Q: What does PBE+D3 give for a neutral antimony-on-arsenic antisite defect (SbAs) in GaAl₂AsSb₂ (space group Cm) (30 atoms/cell)?
A: The calculated widest gap in the density of states around EF is 0.756 eV and the calculated ε(lowest unoccupied) − ε(highest occupied) is 0.756 eV.

Task: estimate the PBE result for a PdNiGe(100) slab (space group Pmn2₁) (5.8 Å thick film).
Answer: work function φ 4.64 eV

Q: What does PBE give for Li₄Ca₄SbPAs₂ (space group Fmm2) (remark: doubtful: the cell and its end members may not have kept one structure)?
A: The ΔE_mix vs. Pmm2 Li₂Ca₂PAs and Pmm2 Li₂Ca₂SbAs is 9.209 meV per atom.

Task: estimate the r2SCAN+D3(BJ) result for a sheet of Mo4SSe7 (space group Cm) (1 layer) (remark: doubtful).
Answer: CBM depth below vacuum 3.94 eV

Task: estimate the r2SCAN result for TiV₂TaO₈ (space group Pm).
Answer: density of states within about 0.4 eV of the Fermi energy 0.264 states/eV per atom, spin polarisation in the vicinity of the Fermi level 99.92 % and largest single-site spin moment (m_max) 1.496 Bohr magnetons

Q: What does PBE give for the neutral nitrogen vacancy (VN) (site 5 of 6) in ZnAl₆SiN₈ (space group Pm) (32 atoms/cell)?
A: The total spin magnetic moment of the cell is 1 Bohr magnetons and the largest single-site spin moment (m_max) is 0.073 Bohr magnetons.

Q: What does PBE+D3 give for an In₂PSb(11-20) slab (space group R3m) (8.8 Å thick film)?
A: The calculated band-gap energy is 0.95 eV.

Q: What does PET-OMat-S (machine-learned potential) give for an Al₂AsSb(11-20) slab (space group P3m1) (4.2 Å thick film)?
A: The surface energy per unit area is 0.45 J/m².